First-principles data

## wurtzite aluminum nitride, Zr–Si complex (Zr<sub>Al</sub>–Si<sub>Al</sub>), charge 0, spin 1, about C1 symmetry, nucleus: Al with 4 N at 1.84 to 1.90 Å, 3.22 Å from the atom with the most spin
DD-PBE0 on HSE06 geometries results
remark: the isotropic part lacks core polarization
isotropic ²⁷Al hyperfine coupling a: 11.4 MHz
axial ²⁷Al hyperfine coupling b (A∥ = a + 2b): 0.78 MHz

## antipolar Pbca-ZrO<sub>2</sub> with 6.25% of the host cations replaced by lanthanum and 3.12% by tungsten, cell and ions relaxed to zero stress, single Zr<sub>29</sub>La<sub>2</sub>WO<sub>64</sub> SQS cell
HSE06 on r2SCAN+rVV10 geometries results
remark: not checked against measurements
energy relative to the polar Pca21 phase: -6.6 meV per formula unit

## niobium (Nb) (space group Im-3m), one chlorine atom captured by a single vacancy, vacancies in thermal equilibrium, Cl<sub>2</sub> partial pressure of 1 bar, neglecting compound formation
RPBE on rescaled r2SCAN geometries results
remark: not checked against measurements
log10 of the solubility in Cl atoms per host atom (100 °C): -23.0
log10 of the solubility in Cl atoms per host atom (400 °C): -14.3
log10 of the solubility in Cl atoms per host atom (800 °C): -10.2

## near-interfacial V_O defect with one H atom added, a-La<sub>2</sub>O<sub>3</sub> on a-HfO<sub>2</sub>, at a depth of 0.5 Å in amorphous HfO<sub>2</sub> from interface 1
HISS results
remark: one site in one model; not checked against measurements
binding energy (positive if bound) relative to a free H atom (charge +1 before and after): 3.70 eV
binding energy (positive if bound) relative to a free H atom (charge 0 before and after): 2.95 eV
binding energy (positive if bound) relative to a free H atom (charge -1 before and after): 3.08 eV
binding energy (positive if bound) relative to a free H atom (Fermi level at the CBM of amorphous La2O3): 2.74 eV

## bare Co(0001), ordered monolayer of the alkyne C12H5F17 (R-C≡CH → RCC* + ½ H2, R = 1H,1H,2H,2H-perfluorodecyl), 3.81 molecules per nm², 2 per cell
BEEF-vdW on rev-vdW-DF2 geometries results
remark: not checked against measurements
reaction energy per molecule (from the uncoated surface and the gas, negative if favourable): -2.16 eV
work function of the uncoated surface: 5.14 eV

## Al3 Cu2 (space group P-3m1), freestanding nanowire (growth direction [10-10], diameter 0.48 nm), 9-atom Al<sub>5</sub>Cu<sub>4</sub> repeat unit
DFT-r2SCAN results
remark: this method missed its lab check on elements' work functions; partly reconstructed from the ideal cut
work function: 4.19 eV

## the gas-phase dissociative electron attachment e⁻ + ScCp2H → ScCp2⁻ + H
B2GP-PLYP-D3(BJ)//ωB97X-D3(BJ) results
remark: not checked against measurements; a ground state's spin is unsure
thermochemical threshold energy at 0 K: 2.98 eV

## HfZrO4 (space group Pc), F on O's site next to Ti on Hf's site, polar orthorhombic phase, Hf and Zr in alternate (001) planes, charge +2, spin 1/2, on the O site with 1 Hf and 2 Zr at a mean 2.11 Å, about C1 symmetry, nucleus: Ti with 6 O at 1.88 to 2.11 Å and 1 F at 2.44 Å, part of the defect, 2.1 Å from the atom with the most spin
DFT-HSE06 results
remark: transition-metal guests' couplings missed their lab check; much of the isotropic part may be the PAW potential's error; the orbital term is left out, and may be large
principal ⁴⁷Ti hyperfine value (smallest in size): 4.15 MHz
principal ⁴⁷Ti hyperfine value (middle in size): 4.51 MHz
principal ⁴⁷Ti hyperfine value (largest in size): 5.02 MHz
core-polarization part of the isotropic ⁴⁷Ti hyperfine coupling: -2.15 MHz

## FeF<sub>3</sub>(01-12) slab at its fivefold-coordinated site, reaction Fe* + 3 F* + Hacac(g) → Fe vacancy + FeF2(acac)(g) + HF(g) at a top Fe atom (originally bonded to 5 F), simulation cell with a 1.33 nm² cross-section parallel to the surface
RPBE//r2SCAN+rVV10 results
remark: r2SCAN+rVV10 missed its lab check on which materials etch
overall reaction energy per atom removed: 1.84 eV

## gas-phase dissociative ionization e⁻ + V(OH)(OEt)3 → V(OEt)3⁺ + OH + 2 e⁻
r2SCAN-D4//ωB97X-D3(BJ) results
remark: not checked against measurements
thermochemical threshold energy at 0 K: 10.23 eV

## 3-atom rhenium cluster on the (111) surface of platinum, lowest total energy among the structures sampled, no cluster-surface reaction
RPBE results
remark: the same calculation in r2SCAN+rVV10 missed its lab check
binding energy per atom against isolated adatoms (positive if bound): 0.75 eV
energy to detach one atom as an isolated adatom: 1.40 eV
energy per atom relative to the bulk metal: 1.78 eV
binding energy per atom against free atoms (positive if bound): 5.27 eV

## zinc–oxygen bond breaking in Zn(OH)(H<sub>2</sub>O)<sub>2</sub>–OGa(OH)<sub>2</sub>(H<sub>2</sub>O) on reaction with H<sub>3</sub>PO<sub>4</sub> in water (cluster model of an oxide of indium, gallium, zinc or tin, for example IGZO or ITO), 3 extra explicit H2O, [etchant] = 1 M, incoming ligand coordinates to the metal first
ωB97M-V/SMD//B3LYP-D4 results
remark: this method missed its lab check; the change with temperature is unreliable; the metal has fewer neighbors than in many solids, so may react far more easily than its film; the metal may hold too few waters; ωB97M-V's barriers on metals are below measured ones; forms with a further bridge, which can be much lower, were left out
Gibbs energy barrier at 80 °C (largest rise from the reactants or any minimum reached first): 35.6 kJ/mol
log10 of the Eyring rate per bond in s⁻¹ (80 °C, 1 mol/L of etchant): 7.6
Gibbs energy barrier at 160 °C (largest rise from the reactants or any minimum reached first): 38.8 kJ/mol
log10 of the Eyring rate per bond in s⁻¹ (160 °C, 1 mol/L of etchant): 8.3